Computed values

Within r²SCAN+rVV10, a film of Re (0001) on TaN-terminated Ta$_{2}$N ($\bar{1}$2$\bar{1}$1) (ε-Fe2N structure) is found to have a work of separation of 4.65 J/m², a work of adhesion (at most twice the metal's surface energy) of 4.65 J/m², a contact angle of 63 degrees and a spacing of 2.23 Å.

Within r²SCAN+rVV10, cubic MgPd (110) on a cubic HoTl (110) substrate is found to have a work of separation of 2.04 J/m², a shortest distance across of 2.69 Å and a contact potential of 0.51 eV.